Computed values

Task: estimate the LAK + Boltzmann transport with a constant relaxation time result for CdCu2 Laves phase in P6_3/mmc (structure optimized with r2SCAN) (remark: the same calculation in r2SCAN missed its lab check on Hall coefficients for a constant mean free path).
Answer: ordinary Hall coefficient R0 at 295 K in a weak field parallel to a (negative for electron-like carriers) -2.18 ×10⁻¹⁰ m³/C, ordinary part of the weak-field Hall coefficient at 295 K for H//c (RH < 0 if electron-like) -1.57 ×10⁻¹⁰ m³/C and ordinary RH at 295 K (low-field limit, directional average, negative if electron-like) -1.98 ×10⁻¹⁰ m³/C

Q: What does PBEsol + Boltzmann transport with electron-phonon scattering give for Au3Cd in Pm-3m (remark: the same calculation in r2SCAN missed its lab check on Hall coefficients for a constant mean free path)?
A: The low-field Hall coefficient R0 at T = 295 K is -0.567 ×10⁻¹⁰ m³/C and the phonon-limited Hall mobility μH at 295 K is 10 cm² V⁻¹ s⁻¹.

Q: What does PBEsol + Boltzmann transport with a constant mean free path give for LaNiSb in P6_3/mmc (structure optimized with r2SCAN) (remark: the same calculation in r2SCAN missed its lab check; the mean Hall coefficient's sign depends on the scattering that is assumed; so anisotropic that a polycrystal's value can lie far from the mean)?
A: The ordinary Hall coefficient R0 at 295 K in a weak field parallel to a (negative for electron-like carriers) is -6.84 ×10⁻¹⁰ m³/C, the ordinary part of the weak-field Hall coefficient at 295 K for H//c (RH < 0 if electron-like) is -0.521 ×10⁻¹⁰ m³/C and the ordinary RH at 295 K (low-field limit, directional average, negative if electron-like) is -4.73 ×10⁻¹⁰ m³/C.

Q: What does r²SCAN + Boltzmann transport with a constant mean free path give for As2Cu5 in Ibam (r2SCAN-optimized geometry with lattice parameters c < a < b) (remark: this method missed its lab check; the bands' parts of the mean Hall coefficient nearly cancel, so unequal scattering could change even its sign)?
A: The ordinary Hall coefficient R0 at 295 K in a weak field parallel to a (negative for electron-like carriers) is 1.01 ×10⁻¹⁰ m³/C, the weak-field ordinary Hall coefficient at 295 K with the magnetic field along the b axis is 0.916 ×10⁻¹⁰ m³/C, the ordinary part of the weak-field Hall coefficient at 295 K for H//c (RH < 0 if electron-like) is 1.19 ×10⁻¹⁰ m³/C and the ordinary RH at 295 K (low-field limit, directional average, negative if electron-like) is 1.04 ×10⁻¹⁰ m³/C.

Task: estimate the LAK + Boltzmann transport with a constant relaxation time result for ThCr2Si2-type As2BaRu2 (structure optimized with r2SCAN) (remark: the same calculation in r2SCAN missed its lab check on Hall coefficients for a constant mean free path).
Answer: ordinary Hall coefficient R0 at 295 K in a weak field parallel to a (negative for electron-like carriers) 5.39 ×10⁻¹⁰ m³/C, ordinary part of the weak-field Hall coefficient at 295 K for H//c (RH < 0 if electron-like) -8.31 ×10⁻¹⁰ m³/C and ordinary RH at 295 K (low-field limit, directional average, negative if electron-like) 0.823 ×10⁻¹⁰ m³/C

Task: estimate the r²SCAN + SOC + Boltzmann transport with a constant relaxation time result for CaRhSn2 in Cmcm (r²SCAN geometry, a < c < b setting) (remark: the same calculation in r2SCAN missed its lab check on Hall coefficients for a constant mean free path; a component's sign depends on the scattering that is assumed).
Answer: ordinary Hall coefficient R0 at 295 K in a weak field parallel to a (negative for electron-like carriers) 1.97 ×10⁻¹⁰ m³/C, weak-field ordinary Hall coefficient at 295 K with the magnetic field along the b axis 5.67 ×10⁻¹⁰ m³/C, ordinary part of the weak-field Hall coefficient at 295 K for H//c (RH < 0 if electron-like) 3.65 ×10⁻¹⁰ m³/C and ordinary RH at 295 K (low-field limit, directional average, negative if electron-like) 3.76 ×10⁻¹⁰ m³/C

Task: estimate the PBEsol + Boltzmann transport with a constant relaxation time result for NbPS in Immm (r2SCAN-optimized geometry with lattice parameters a < b < c) (remark: the same calculation in r2SCAN missed its lab check on Hall coefficients for a constant mean free path; so anisotropic that a polycrystal's value can lie far from the mean).
Answer: ordinary Hall coefficient R0 at 295 K in a weak field parallel to a (negative for electron-like carriers) -0.212 ×10⁻¹⁰ m³/C, weak-field ordinary Hall coefficient at 295 K with the magnetic field along the b axis -10.8 ×10⁻¹⁰ m³/C, ordinary part of the weak-field Hall coefficient at 295 K for H//c (RH < 0 if electron-like) -3.35 ×10⁻¹⁰ m³/C and ordinary RH at 295 K (low-field limit, directional average, negative if electron-like) -4.79 ×10⁻¹⁰ m³/C

Task: estimate the r²SCAN + SOC + Boltzmann transport with a constant relaxation time result for CaNiGe in P4/nmm (r2SCAN structure) (remark: the same calculation in r2SCAN missed its lab check on Hall coefficients for a constant mean free path; so anisotropic that a polycrystal's value can lie far from the mean).
Answer: ordinary Hall coefficient R0 at 295 K in a weak field parallel to a (negative for electron-like carriers) 1.79 ×10⁻¹⁰ m³/C, ordinary part of the weak-field Hall coefficient at 295 K for H//c (RH < 0 if electron-like) 1.79 ×10⁻¹⁰ m³/C and ordinary RH at 295 K (low-field limit, directional average, negative if electron-like) 1.79 ×10⁻¹⁰ m³/C

Task: estimate the PBEsol + Boltzmann transport with a constant mean free path result for Cu4Ge2Hf3 in P-62m (structure optimized with r2SCAN) (remark: the same calculation in r2SCAN missed its lab check).
Answer: ordinary Hall coefficient R0 at 295 K in a weak field parallel to a (negative for electron-like carriers) -7.64 ×10⁻¹⁰ m³/C, ordinary part of the weak-field Hall coefficient at 295 K for H//c (RH < 0 if electron-like) -1.57 ×10⁻¹⁰ m³/C and ordinary RH at 295 K (low-field limit, directional average, negative if electron-like) -5.62 ×10⁻¹⁰ m³/C

Q: What does r²SCAN + Boltzmann transport with a constant mean free path give for Ge2Ni in Cmce (r²SCAN geometry, cell setting with c < b < a) (remark: this method missed its lab check; the bands' parts of the mean Hall coefficient nearly cancel, so unequal scattering could change even its sign)?
A: The ordinary Hall coefficient R0 at 295 K in a weak field parallel to a (negative for electron-like carriers) is 4.12 ×10⁻¹⁰ m³/C, the weak-field ordinary Hall coefficient at 295 K with the magnetic field along the b axis is -1.11 ×10⁻¹⁰ m³/C, the ordinary part of the weak-field Hall coefficient at 295 K for H//c (RH < 0 if electron-like) is -1.61 ×10⁻¹⁰ m³/C and the ordinary RH at 295 K (low-field limit, directional average, negative if electron-like) is 0.465 ×10⁻¹⁰ m³/C.

Q: What does r²SCAN + SOC + Boltzmann transport with a constant mean free path give for PdSiY in Pmmn (r²SCAN geometry, a < c < b setting) (remark: the same calculation in r2SCAN missed its lab check; a component's sign depends on the scattering that is assumed; so anisotropic that a polycrystal's value can lie far from the mean)?
A: The ordinary Hall coefficient R0 at 295 K in a weak field parallel to a (negative for electron-like carriers) is -0.957 ×10⁻¹⁰ m³/C, the weak-field ordinary Hall coefficient at 295 K with the magnetic field along the b axis is 9.17 ×10⁻¹⁰ m³/C, the ordinary part of the weak-field Hall coefficient at 295 K for H//c (RH < 0 if electron-like) is 3.87 ×10⁻¹⁰ m³/C and the ordinary RH at 295 K (low-field limit, directional average, negative if electron-like) is 4.03 ×10⁻¹⁰ m³/C.

Q: What does r²SCAN + SOC + Boltzmann transport with a constant mean free path give for NbPSe in Immm (r2SCAN-optimized geometry with lattice parameters a < b < c) (remark: the same calculation in r2SCAN missed its lab check; a component's sign depends on the scattering that is assumed; so anisotropic that a polycrystal's value can lie far from the mean)?
A: The ordinary Hall coefficient R0 at 295 K in a weak field parallel to a (negative for electron-like carriers) is -0.902 ×10⁻¹⁰ m³/C, the weak-field ordinary Hall coefficient at 295 K with the magnetic field along the b axis is -7.44 ×10⁻¹⁰ m³/C, the ordinary part of the weak-field Hall coefficient at 295 K for H//c (RH < 0 if electron-like) is -4.32 ×10⁻¹⁰ m³/C and the ordinary RH at 295 K (low-field limit, directional average, negative if electron-like) is -4.22 ×10⁻¹⁰ m³/C.

Task: estimate the PBEsol + Boltzmann transport with a constant mean free path result for Heusler Au2InY in Fm-3m (structure optimized with r2SCAN) (remark: the same calculation in r2SCAN missed its lab check; the mean Hall coefficient's sign depends on the scattering that is assumed).
Answer: low-field Hall coefficient R0 at T = 295 K 1.65 ×10⁻¹⁰ m³/C

Q: What does r²SCAN + SOC + Boltzmann transport with a constant mean free path give for SnTaS2 in P63/mmc (r2SCAN structure) (remark: the same calculation in r2SCAN missed its lab check; may not be converged; so anisotropic that a polycrystal's value can lie far from the mean)?
A: The ordinary Hall coefficient R0 at 295 K in a weak field parallel to a (negative for electron-like carriers) is 5.86 ×10⁻¹⁰ m³/C, the ordinary part of the weak-field Hall coefficient at 295 K for H//c (RH < 0 if electron-like) is 4.49 ×10⁻¹⁰ m³/C and the ordinary RH at 295 K (low-field limit, directional average, negative if electron-like) is 5.40 ×10⁻¹⁰ m³/C.

Q: What does HSE06 + Boltzmann transport with a constant relaxation time give for CsCl-type LuHg in Pm-3m (r2SCAN structure) (remark: the same calculation in r2SCAN missed its lab check on Hall coefficients for a constant mean free path)?
A: The low-field Hall coefficient R0 at T = 295 K is 0.533 ×10⁻¹⁰ m³/C.

Q: What does PBEsol + Boltzmann transport with electron-phonon scattering give for AlB2-type B2Nb (remark: the same calculation in r2SCAN missed its lab check on Hall coefficients for a constant mean free path)?
A: The ordinary Hall coefficient R0 at 295 K in a weak field parallel to a (negative for electron-like carriers) is -1.06 ×10⁻¹⁰ m³/C, the ordinary part of the weak-field Hall coefficient at 295 K for H//c (RH < 0 if electron-like) is -0.582 ×10⁻¹⁰ m³/C, the ordinary RH at 295 K (low-field limit, directional average, negative if electron-like) is -0.901 ×10⁻¹⁰ m³/C and the phonon-limited μH at 295 K (from directional averages) is 11 cm² V⁻¹ s⁻¹.